DFT results

| formula | symmetry | system | functional | remark | result |
|---|---|---|---|---|---|
| CuRuRhNiAl₄ | Pmm2, orthorhombic | - | LDA | - | near-Fermi-level density of states (DOS, window half-width ≈ 0.2 eV) 0.464 states/eV per atom |
| NaHgAs | P4/nmm | - | SevenNet-0 (machine-learned potential) | doubtful: it relaxed to a cell whose proportions differ from the given one's by over 8%; without LO-TO splitting | maximum zone-center phonon frequency (no LO-TO splitting) 169 cm-1 |
| PbSnSSe | R3m, rhombohedral | - | BLYP | doubtful: it includes the strain energy of another functional's geometry | E_f -0.4 eV/atom |
| MoOF2 | P4/mmm | at 3 GPa | LDA | - | computed energy band gap 0.0 eV |